{"formula": "amorphous phase of In-Ga-Zn-O with 5:1:6 cation stoichiometry", "case": "O atom (bonded to 3 In and 1 Zn; 3.96 Å from the defect) at interstitial H (charge +1; as a hydroxyl; nearest metals Zn at 2.2 Å, In at 2.5 Å, Zn at 2.5 Å, In at 2.5 Å and In at 2.6 Å)", "xc": "HSE06 on r2SCAN geometries", "remark": "such values missed their lab check; a learned potential made the glass", "electric quadrupole coupling constant C_Q of the O-17 nucleus [MHz]": 2.07}
{"formula": "amorphous In-Ga-Zn oxide (In:Ga:Zn = 1:1:2)", "case": "O atom (of a hydroxyl; neighbours Ga at 1.87 Å (which has 4 O), Zn at 1.94 Å (4 O); H at 1.002 Å; 1.0 Å from the defect) at interstitial H (charge -1; as a hydroxyl; nearest metals Ga at 2.3 Å, Zn at 2.4 Å, In at 3.0 Å, Ga at 3.1 Å and In at 3.1 Å)", "xc": "r2SCAN", "remark": "such values missed their lab check; a learned potential made the glass; it may ionize in a larger cell; metals trap two of the electrons, and in HSE06 such forms are almost never as stable as charge +1", "electric quadrupole coupling constant C_Q of the O-17 nucleus [MHz]": 7.12, "EFG asymmetry parameter η": 0.34}
{"formula": "amorphous phase of In-Ga-Zn-O with 10:1:1 cation stoichiometry", "case": "O atom (bonded to 3 In and 1 Ga; 3.02 Å from the defect) at an O vacancy (charge 0; the missing O was bonded to 2 In, 1 Ga and 1 Zn; nearest metals In at 1.4 Å, Ga at 1.7 Å, In at 2.5 Å, Zn at 2.6 Å and In at 3.5 Å)", "xc": "LAK on r2SCAN geometries", "remark": "such values missed their lab check; a learned potential made the glass", "electric quadrupole coupling constant C_Q of the O-17 nucleus [MHz]": -1.61}
{"formula": "amorphous In-Ga oxide (In:Ga = 1:5)", "case": "O atom (bonded to 3 Ga at 1.85 to 2.10 Å) (the higher in coupling of 2 such), defect-free, quenched sample 6", "xc": "LAK on r2SCAN geometries", "remark": "such values missed their lab check; a learned potential made the glass", "electric quadrupole coupling constant C_Q of the O-17 nucleus [MHz]": 4.11}
{"formula": "amorphous phase of In-Ga-Zn-O with 1:1:4 cation stoichiometry", "case": "O atom (bonded to 1 In and 3 Zn at 1.93 to 2.46 Å), sample 5, generated by quenching, no defect introduced", "xc": "LAK on r2SCAN geometries", "remark": "such values missed their lab check; a learned potential made the glass", "electric quadrupole coupling constant C_Q of the O-17 nucleus [MHz]": -1.32}
{"formula": "amorphous Ga-Zn-O with Ga:Zn = 2:1", "case": "O atom (neighbours Ga at 1.92 Å (which has 4 O), Ga at 1.98 Å (3 O), Ga at 2.03 Å (5 O), Zn at 2.18 Å (4 O); 2.8 Å from the defect) at interstitial H (charge -1; as H on metal; nearest metals Ga at 1.5 Å, Ga at 3.3 Å, Zn at 3.3 Å, Ga at 3.3 Å and Ga at 3.4 Å)", "xc": "LAK on r2SCAN geometries", "remark": "such values missed their lab check; a learned potential made the glass; usually not the lowest form at this charge; includes a lasting rearrangement of the glass; the sign means little, as η is near 1", "electric quadrupole coupling constant C_Q of the O-17 nucleus [MHz]": 2.23, "EFG asymmetry parameter η": 0.91}
{"formula": "amorphous phase of In-Ga-Zn-O with 3:1:2 cation stoichiometry", "case": "O atom (bonded to 1 In, 1 Ga and 1 Zn; 3.88 Å from the defect) at interstitial H (charge -1; as H on metal; nearest metals In at 1.9 Å, In at 2.0 Å, Zn at 2.3 Å, Zn at 2.8 Å and In at 3.2 Å)", "xc": "HSE06 on r2SCAN geometries", "remark": "such values missed their lab check; a learned potential made the glass; usually not the lowest form at this charge", "electric quadrupole coupling constant C_Q of the O-17 nucleus [MHz]": 4.49}
{"formula": "amorphous In2O3", "case": "O atom (bonded to 4 In; 2.87 Å from the defect) at an O vacancy holding one H (charge +1; as H on metal; the missing O was bonded to 4 In; nearest metals In at 1.9 Å, In at 2.2 Å, In at 2.2 Å, In at 2.7 Å and In at 3.4 Å)", "xc": "HSE06 on r2SCAN geometries", "remark": "such values missed their lab check; a learned potential made the glass; the sign means little, as η is near 1", "electric quadrupole coupling constant C_Q of the O-17 nucleus [MHz]": -2.00}
{"formula": "amorphous In-Zn-O with In:Zn = 2:1", "case": "O atom (neighbours In at 2.08 Å (which has 5 O), In at 2.18 Å (5 O), In at 2.24 Å (6 O), In at 2.53 Å (6 O); 1.98 Å from the defect) at an O vacancy (charge +2; the missing O was bonded to 3 In; nearest metals In at 2.0 Å, In at 2.0 Å, In at 2.2 Å, In at 3.4 Å and In at 3.4 Å)", "xc": "LAK on r2SCAN geometries", "remark": "such values missed their lab check; a learned potential made the glass", "electric quadrupole coupling constant C_Q of the O-17 nucleus [MHz]": -3.14, "EFG asymmetry parameter η": 0.60}
{"formula": "amorphous In-Zn-O with In:Zn = 5:1", "case": "O atom (bonded to 3 In at 2.07 to 2.20 Å), sample 7, generated by quenching, no defect introduced", "xc": "LAK on r2SCAN geometries", "remark": "such values missed their lab check; a learned potential made the glass; the sign means little, as η is near 1", "electric quadrupole coupling constant C_Q of the O-17 nucleus [MHz]": 3.07}
{"formula": "amorphous In-Ga-Zn oxide (In:Ga:Zn = 3:2:1)", "case": "O atom (bonded to 3 In and 1 Ga; 3.30 Å from the defect) at an O vacancy with two H 2.1 and 4.1 Å away (charge +2; as one H on metal and a hydroxyl; the missing O was bonded to 1 In and 2 Ga; the metals nearest to the vacant site are Ga at 2.4 Å, In at 2.5 Å, Ga at 2.6 Å, In at 3.2 Å and In at 3.3 Å)", "xc": "LAK on r2SCAN geometries", "remark": "such values missed their lab check; a learned potential made the glass", "electric quadrupole coupling constant C_Q of the O-17 nucleus [MHz]": -2.34}
{"formula": "amorphous In-Zn-O with In:Zn = 1:1", "case": "O atom (bonded to 2 In and 2 Zn at 2.00 to 2.16 Å), sample 5, generated by quenching, no defect introduced", "xc": "r2SCAN with semicore states", "remark": "such values missed their lab check; a learned potential made the glass", "electric quadrupole coupling constant C_Q of the O-17 nucleus [MHz]": 2.94}